First-principles data

Q: What does HSE06 on r2SCAN geometries give for a Zn atom (bonded to 4 O; 2.74 Å from the defect) at an O vacancy holding two H (charge 0; as two H on metals; the missing O was bonded to 3 Ga; nearest metals Ga at 1.6 Å, Ga at 2.1 Å, Ga at 2.8 Å, Ga at 2.9 Å and Zn at 3.3 Å) in amorphous InGaZnO4 generated with a cooling rate of 3 K/ps (remark: such values missed their lab check; a learned potential made the glass; includes a lasting rearrangement of the glass)?
A: The zinc-67 quadrupolar coupling C_Q is 12.4 MHz.